Simulation summary

DFT-PBE gives BaCrCl4 in No. 109 a crystal density of 2.84 g/cc, a formation energy ΔE_cp relative to the most competing phases of 116 meV per atom and a cohesive energy of the solid of 3.68 eV/atom. DFT-r2SCAN predicts that Na6AgCl8 in No. 225 has a max. atomic moment of 0.37 Bohr magnetons, a magnetization of 0.03 T, an abs((N_↑ − N_↓)/(N_↑ + N_↓)) at E_F of 100 % and an energy of the lowest non-ferromagnetic order relative to the ferromagnetic state of 12.8 meV per magnetic atom. r2SCAN+rVV10 predicts that NiAs-type CoSe has a crystal density of 7.42 g/cc, a formation energy ΔE_cp relative to the most competing phases of 66 meV per atom, a cohesive energy of the solid of 4.08 eV/atom and a DOS at the Fermi level of 0.50 per eV per atom. When it is measured, the density is 7.65 g/cm³ (288 to 298 K) and the cohesive energy is 721 kJ/mol (heats of formation). optB86b-vdW gives Li4PdSe2S in No. 12 a ΔE_f of -1.01 eV/atom. DFT-PBE gives KBaSb in P63/mmc a ΔE_f of -0.82 eV/atom. GW (G0W0@r2SCAN) predicts that Sr2AlAsO6 in Fm-3m has a calculated E_gap of 4.19 eV. HSEsol gives LiSbSe2 in No. 164 a calculated direct band gap of 1.15 eV, a calculated fundamental gap including spin–orbit effects of 0.89 eV, a crystal density of 5.30 g/cc and a formation energy ΔE_cp relative to the most competing phases of 44 meV per atom. r2SCAN+rVV10 gives ordered ZrBr1.5Cl0.5 in No. 6 a net spin moment of 0.00 μB per atom. r2SCAN+U gives LiNiTaO4 in No. 74 a ΔE_f of -2.43 eV/atom. r2SCAN+rVV10 gives double perovskite Ca2CrReO6 an atomic volume of 11.1 Å^3/atom. r2SCAN+rVV10 gives KCuSc2Se4 in Cmcm a ΔE_f of -1.59 eV/atom. DFT-r2SCAN predicts that Rh2Te in Pnma has a calculated E_gap of 0.00 eV. Experiment gives Rh2Te (phase not stated) a band gap of 0 eV (a metal, no gap). DFT-HSE06 gives LiAuS2 in No. 12 a calculated direct band gap of 1.86 eV, a crystal density of 5.71 g/cc and a formation energy ΔE_cp relative to the most competing phases of 63 meV per atom. r2SCAN+D4 gives SbTeI in No. 12 a ΔE for I(s) release of 0.57 eV/atom. DFT-r2SCAN predicts that Sr5Re2O12 in No. 148 has a net spin moment of 0.00 μB per atom. DFT-r2SCAN predicts that PdSiBr7 in No. 2 has a ΔE_f of -0.65 eV/atom. r2SCAN+rVV10 gives Cs2Ag2MnTe4 in I-4m2 a crystal density of 5.80 g/cc, a cohesive energy of the solid of 3.07 eV/atom and a DOS at the Fermi level of 0.20 per eV per atom. DFT-r2SCAN predicts that YbZn2Al2 in I4/mmm has a net spin moment of 0.00 μB per atom. DFT-r2SCAN predicts that Mn3O4 in Cmcm has a ΔE_f of -2.00 eV/atom. Experiment gives Mn3O4 (I41/amd) a formation enthalpy of -1387.8 kJ/mol (298 K). r2SCAN+U predicts that Mn2SnVO6 in P1 has a max. atomic moment of 4.16 Bohr magnetons, a magnetization of 0.00 T and an energy of the lowest non-ferromagnetic order relative to the ferromagnetic state of -4.6 meV per magnetic atom. r2SCAN+rVV10 gives KF·2H2O in No. 99 a ΔE_f of -1.53 eV/atom. Experiment gives KF(H2O)2 (Pmc21) a formation enthalpy of -277 kcal/mol, or -1.501 eV/atom (298 K). PBEsol+DMFT at 600 K predicts that MnAlF5 in Cmcm (double counting: following, kelvin: 600) has a smaller of the magnetic-ion shares of the valence and conduction band edge states in DMFT, taken as 0 when no gap exists or a wide band sets it of 0.0 % and a mean long-time local moment on manganese in dynamical mean-field theory of 4.9 Bohr magnetons. DFT-r2SCAN predicts that W11B4P4 in No. 115 has a shear modulus of 159 GPa and a modulus of elasticity of 404 GPa. DFT-HSE06 predicts that KCaMoF5 in Pmmm has a calculated direct band gap of 2.48 eV and a crystal density of 2.77 g/cc. DFT-HSE06 predicts that Pb2ZnF6 in No. 64 has a calculated E_gap of 6.06 eV. DFT-HSE06 predicts that ordered Ba0.5Ca0.5CO3 in No. 146 has a ΔE_f of -2.35 eV/atom. DFT-r2SCAN predicts that Lu2Pt3Si5 in No. 72 has a calculated E_gap of 0.00 eV. DFT-r2SCAN gives Zr2Ni3As2Te in No. 119 a net spin moment of 0.00 μB per atom. r2SCAN+rVV10 predicts that K2SO3 in No. 164 has a bulk modulus K of 37 GPa. DFT-r2SCAN predicts that RbNi2S3 in No. 166 has an atomic volume of 21.3 Å^3/atom. r2SCAN+U gives Mn4Mo3O13 in No. 215 a crystal density of 1.88 g/cc. PBEsol+DMFT at 600 K, paramagnetic gives La2V2O3Te2 in I4/mmm (double counting: following, kelvin: 600) a PM-phase electronic gap within DMFT of 0.8 eV, a largest PM-state long-lived site magnetic moment along one axis calculated with DMFT of 2.8 Bohr magnetons and a largest DMFT instantaneous on-site magnetic moment (z component) of 2.98 Bohr magnetons.